We ran r²SCAN on orthorhombic Mn7PoO12 (Pmm2) and found that its magnetic moment is 1.4 Bohr magnetons per atom.